Simulation summary

[rev-vdW-DF2] orthorhombic GaSBr (Pmmn), atomically thin sheet, 2L: electron affinity = 5.19 eV
[DFT-PBEsol] rhombohedral Sn5SeTe4(11-20) slab (R-3m), thickness t = 4.4 Å: electron affinity = 3.78 eV
[HSE06@PBE] hexagonal LiCsS(11-20) slab (P63/mmc), thickness t = 6.4 Å: electron affinity = 1.56 eV
[DFT (LDA)] orthorhombic Ge5Si(100) slab (Imm2), hydrogen-terminated film, 4.0 Å thick: electron affinity = 2.49 eV
[DFT-PBE] trigonal Cd2MgO3(11-20) slab (P3m1), thickness t = 7.0 Å: electron affinity = 4.48 eV
[DFT (LDA)] rhombohedral GaInAsSb(11-20) slab (R3m), thickness t = 8.5 Å: electron affinity = 4.19 eV
[DFT (LDA)] trigonal ZrSSe (P-3m1), atomically thin sheet, 2L: electron affinity = 5.45 eV
[PBE0@PBE] delta-GaSe (P63mc), sheet, 1 layer: electron affinity = 3.00 eV; vs measured: GaSe (phase not stated): electron affinity 3.35 eV